Calculated properties

Compound & Symmetry & Method & Result \\
\hline
CuPN₂ & I4̄m2 & DFT-r2SCAN & volumetric mass density 4.81 g cm⁻³; formation energy ΔEcp relative to the most competing phases 136 meV per atom; cohesive energy 4.36 eV per atom \\
InAlTe₃ & Cc & r2SCANh & calculated min. direct gap 2.03 eV; calculated energy gap including spin-orbit interaction 1.75 eV; volumetric mass density 5.02 g cm⁻³; formation energy ΔEcp relative to the most competing phases 6 meV per atom \\
Mg₂ZnSe₂S & Cmc2₁ & DFT-HSE06 & E_f -1.27 eV per atom \\
Y₂Te₃ (yttrium(III) telluride) & Cmcm & optB86b-vdW & volumetric mass density 5.89 g cm⁻³; formation energy ΔEcp relative to the most competing phases 39 meV per atom; total DOS at the Fermi energy 0.02 per eV per atom \\